With r2SCAN, we obtain for CoIr3 (Pmm2) a unscreened plasma energy of free electrons of 6.22 eV, a least unscreened plasma energy over polarisations of 5.76 eV, a plasmonic quality −ε1/ε2 at 633 nm of 0.27, a sunlight absorbed by an opaque piece of 29 %, a daylight through a 10 nm film of 10 % and a width of hyperbolic range of 0.00 eV. Calculations on Zn₃Au₉La (C2/m) with r2SCAN yield a unscreened plasma energy of free electrons of 4.90 eV, a least unscreened plasma energy over polarisations of 4.61 eV, a plasmonic quality −ε1/ε2 at 633 nm of 0.93, a sunlight absorbed by an opaque piece of 29 %, a daylight through a 10 nm film of 30 % and a width of hyperbolic range of 0.00 eV. With r2SCAN, we obtain for GaY₈Ge₅ (I4̄) a unscreened plasma energy of free electrons of 1.84 eV, a least unscreened plasma energy over polarisations of 1.66 eV, a lowest plasmon of 14.61 eV, a sunlight absorbed by an opaque piece of 52 %, a daylight through a 10 nm film of 32 % and a width of hyperbolic range of 0.00 eV. Calculations on RuScY₂ (Pnma) with r2SCAN yield a unscreened plasma energy of free electrons of 1.76 eV, a lowest plasmon of 12.18 eV, a sunlight absorbed by an opaque piece of 44 %, a daylight through a 10 nm film of 23 %, a width of hyperbolic range of 0.00 eV and a mean interband ε2 from 800 to 2500 nm of 39. Calculations on Zr₅InS₈ (C2/m) with r2SCAN yield a unscreened plasma energy of free electrons of 1.90 eV, a least unscreened plasma energy over polarisations of 1.23 eV, a lowest plasmon of 19.32 eV, a sunlight absorbed by an opaque piece of 61 %, a daylight through a 10 nm film of 67 % and a width of hyperbolic range of 0.00 eV. Calculations on Ni₄Mg₅Y₉ (P4/mmm) with r2SCAN yield a unscreened plasma energy of free electrons of 2.41 eV, a least unscreened plasma energy over polarisations of 2.08 eV, a lowest plasmon of 12.06 eV, a plasmonic quality −ε1/ε2 at 633 nm of 0.19, a sunlight absorbed by an opaque piece of 41 % and a daylight through a 10 nm film of 32 %. Calculations on Pt₄Sr₂LiSi₃ (P4̄m2) with r2SCAN yield a unscreened plasma energy of free electrons of 4.25 eV, a least unscreened plasma energy over polarisations of 3.33 eV, a lowest plasmon of 15.01 eV, a plasmonic quality −ε1/ε2 at 633 nm of 0.71, a sunlight absorbed by an opaque piece of 39 % and a daylight through a 10 nm film of 44 %. With r2SCAN, we obtain for AlPd₂Ba (P6₃/mmc) a unscreened plasma energy of free electrons of 4.34 eV, a least unscreened plasma energy over polarisations of 1.90 eV, a lowest plasmon of 6.29 eV, a plasmonic quality −ε1/ε2 at 633 nm of 0.47, a sunlight absorbed by an opaque piece of 39 % and a daylight through a 10 nm film of 47 %. With r2SCAN, we obtain for La3NiPd (P21/m) a unscreened plasma energy of free electrons of 2.28 eV, a least unscreened plasma energy over polarisations of 1.92 eV, a lowest plasmon of 10.33 eV, a plasmonic quality −ε1/ε2 at 633 nm of 0.44, a sunlight absorbed by an opaque piece of 37 % and a daylight through a 10 nm film of 26 %. Calculations on LaNiC2 (Cc) with r2SCAN yield a unscreened plasma energy of free electrons of 2.25 eV, a least unscreened plasma energy over polarisations of 1.89 eV, a lowest plasmon of 13.42 eV, a sunlight absorbed by an opaque piece of 58 %, a daylight through a 10 nm film of 31 % and a width of hyperbolic range of 0.00 eV. With r²SCAN+rVV10, we obtain for Ca3MgN2 (C2/m) a unscreened plasma energy of free electrons of 2.46 eV, a least unscreened plasma energy over polarisations of 0.94 eV, a lowest plasmon of 1.42 eV, a width of clear window above plasmon of 0.39 eV, a sunlight absorbed by an opaque piece of 67 % and a daylight through a 10 nm film of 61 %. With r2SCAN, we obtain for In₆NiMgSr₂ (P3̄m1) a unscreened plasma energy of free electrons of 4.22 eV, a least unscreened plasma energy over polarisations of 3.93 eV, a lowest plasmon of 11.04 eV, a plasmonic quality −ε1/ε2 at 633 nm of 0.26, a sunlight absorbed by an opaque piece of 35 % and a daylight through a 10 nm film of 23 %. Calculations on AgIr₂Sc₄ (R3̄m) with r2SCAN yield a unscreened plasma energy of free electrons of 3.99 eV, a least unscreened plasma energy over polarisations of 3.93 eV, a lowest plasmon of 12.33 eV, a sunlight absorbed by an opaque piece of 49 %, a daylight through a 10 nm film of 31 % and a width of hyperbolic range of 0.00 eV. With r2SCAN, we obtain for ScHf5Zr6 (Cmmm) a unscreened plasma energy of free electrons of 4.34 eV, a least unscreened plasma energy over polarisations of 4.28 eV, a lowest plasmon of 16.34 eV, a plasmonic quality −ε1/ε2 at 633 nm of 0.39, a sunlight absorbed by an opaque piece of 38 % and a daylight through a 10 nm film of 29 %. Calculations on InPdNiSc (F4̄3m) with r2SCAN yield a unscreened plasma energy of free electrons of 5.57 eV, a lowest plasmon of 5.15 eV, a plasmonic quality −ε1/ε2 at 633 nm of 0.29, a sunlight absorbed by an opaque piece of 41 %, a daylight through a 10 nm film of 38 % and a mean interband ε2 from 800 to 2500 nm of 24. Calculations on CuPd₂Rh (R3m) with r2SCAN yield a unscreened plasma energy of free electrons of 6.19 eV, a least unscreened plasma energy over polarisations of 5.55 eV, a lowest plasmon of 8.48 eV, a plasmonic quality −ε1/ε2 at 633 nm of 0.61, a sunlight absorbed by an opaque piece of 27 % and a daylight through a 10 nm film of 18 %. With r2SCAN, we obtain for AuAgHf (I4mm) a unscreened plasma energy of free electrons of 3.32 eV, a least unscreened plasma energy over polarisations of 2.83 eV, a lowest plasmon of 11.24 eV, a sunlight absorbed by an opaque piece of 49 %, a daylight through a 10 nm film of 21 % and a width of hyperbolic range of 0.00 eV. With r2SCAN, we obtain for PdCuSe₂ (P1̄) a unscreened plasma energy of free electrons of 1.94 eV, a least unscreened plasma energy over polarisations of 1.22 eV, a lowest plasmon of 17.71 eV, a sunlight absorbed by an opaque piece of 57 %, a daylight through a 10 nm film of 32 % and a width of hyperbolic range of 0.00 eV. With r2SCAN, we obtain for InZn₂Y₈ (C2/m) a unscreened plasma energy of free electrons of 2.05 eV, a least unscreened plasma energy over polarisations of 1.58 eV, a lowest plasmon of 12.13 eV, a plasmonic quality −ε1/ε2 at 633 nm of 0.08, a sunlight absorbed by an opaque piece of 43 % and a daylight through a 10 nm film of 25 %. Calculations on Os₄PrP₁₂ (Im3̄) with r2SCAN yield a unscreened plasma energy of free electrons of 1.68 eV, a lowest plasmon of 20.25 eV, a sunlight absorbed by an opaque piece of 60 %, a daylight through a 10 nm film of 31 % and a mean interband ε2 from 800 to 2500 nm of 7.4. With r2SCAN, we obtain for Ga₃PdSr (I4mm) a unscreened plasma energy of free electrons of 5.85 eV, a least unscreened plasma energy over polarisations of 5.36 eV, a lowest plasmon of 12.69 eV, a plasmonic quality −ε1/ε2 at 633 nm of 1.2, a sunlight absorbed by an opaque piece of 30 % and a daylight through a 10 nm film of 32 %. Calculations on RuCoFe₆ (R3̄m) with r2SCAN yield a unscreened plasma energy of free electrons of 3.48 eV, a least unscreened plasma energy over polarisations of 3.22 eV, a lowest plasmon of 15.75 eV, a plasmonic quality −ε1/ε2 at 633 nm of 0.21, a sunlight absorbed by an opaque piece of 37 % and a daylight through a 10 nm film of 20 %. With r2SCAN, we obtain for LaRhPtGa2 (P4/nmm) a unscreened plasma energy of free electrons of 4.62 eV, a least unscreened plasma energy over polarisations of 2.98 eV, a lowest plasmon of 12.78 eV, a plasmonic quality −ε1/ε2 at 633 nm of 0.05, a sunlight absorbed by an opaque piece of 38 % and a daylight through a 10 nm film of 29 %. With r2SCAN, we obtain for Al₇Zn₅La (Imm2) a unscreened plasma energy of free electrons of 6.04 eV, a least unscreened plasma energy over polarisations of 5.95 eV, a lowest plasmon of 14.03 eV, a plasmonic quality −ε1/ε2 at 633 nm of 1.3, a sunlight absorbed by an opaque piece of 18 % and a daylight through a 10 nm film of 13 %. Calculations on LaPd6Au5 (Immm) with r2SCAN yield a unscreened plasma energy of free electrons of 3.93 eV, a least unscreened plasma energy over polarisations of 3.47 eV, a plasmonic quality −ε1/ε2 at 633 nm of 0.12, a sunlight absorbed by an opaque piece of 42 %, a daylight through a 10 nm film of 25 % and a width of hyperbolic range of 0.00 eV. With r²SCAN+rVV10, we obtain for YBa₂Se₃ (C2/m) a unscreened plasma energy of free electrons of 3.22 eV, a lowest plasmon of 1.53 eV, a width of clear window above plasmon of 1.74 eV, a sunlight absorbed by an opaque piece of 65 %, a daylight through a 10 nm film of 93 % and a width of hyperbolic range of 0.00 eV. Calculations on Ga₃AgSr₄ (Pmm2) with r2SCAN yield a unscreened plasma energy of free electrons of 2.78 eV, a least unscreened plasma energy over polarisations of 1.47 eV, a lowest plasmon of 10.19 eV, a plasmonic quality −ε1/ε2 at 633 nm of 0.33, a sunlight absorbed by an opaque piece of 45 % and a daylight through a 10 nm film of 42 %. Calculations on PdSb4 (P21/c) with r²SCAN+rVV10 yield a unscreened plasma energy of free electrons of 4.10 eV, a least unscreened plasma energy over polarisations of 3.51 eV, a lowest plasmon of 15.71 eV, a sunlight absorbed by an opaque piece of 42 %, a daylight through a 10 nm film of 19 % and a width of hyperbolic range of 0.00 eV. With r2SCAN, we obtain for Cu₄PtPd₂ (Immm) a unscreened plasma energy of free electrons of 5.12 eV, a least unscreened plasma energy over polarisations of 4.25 eV, a plasmonic quality −ε1/ε2 at 633 nm of 0.43, a sunlight absorbed by an opaque piece of 34 %, a daylight through a 10 nm film of 25 % and a width of hyperbolic range of 0.00 eV. Calculations on AuSb (Cm) with r2SCAN yield a unscreened plasma energy of free electrons of 6.52 eV, a least unscreened plasma energy over polarisations of 5.51 eV, a lowest plasmon of 10.39 eV, a plasmonic quality −ε1/ε2 at 633 nm of 1.3, a sunlight absorbed by an opaque piece of 17 % and a daylight through a 10 nm film of 13 %. With r2SCAN, we obtain for GaInMg₅ (P4/mmm) a unscreened plasma energy of free electrons of 6.28 eV, a least unscreened plasma energy over polarisations of 6.18 eV, a lowest plasmon of 11.61 eV, a plasmonic quality −ε1/ε2 at 633 nm of 1.0, a sunlight absorbed by an opaque piece of 25 % and a daylight through a 10 nm film of 18 %. Calculations on ZnZr₂C (R3̄m) with r2SCAN yield a unscreened plasma energy of free electrons of 3.75 eV, a least unscreened plasma energy over polarisations of 2.89 eV, a lowest plasmon of 15.81 eV, a sunlight absorbed by an opaque piece of 49 %, a daylight through a 10 nm film of 36 % and a width of hyperbolic range of 0.00 eV.